Heusler MnRu$_{2}$Sn by HSE06 (remark: not the ground state) -> theoretical band gap 0.00 eV
IrPTe (P213), (001) surface, 15.1 Å film by HISS -> theoretical band gap 1.17 eV